First-principles data

DFT (r2SCAN) run on TbAgAs2 in Pnma finished: permittivity at 633 nm (ε1) = 12, permittivity at 633 nm (ε2) = 19